a free-standing (001) film of 8 cation layers cut from monoclinic (P21/c) ZrO2 (bare) was studied in r2SCAN+rVV10 (remark: not checked against measurements), where its surface stress along the 5.13 Å cell edge (tensile positive) equals 2.86 N/m, its surface stress perpendicular to the 5.13 Å cell edge (tensile positive) equals 4.55 N/m and its surface shear stress magnitude along the 5.13 Å cell vector equals 5.23 N/m.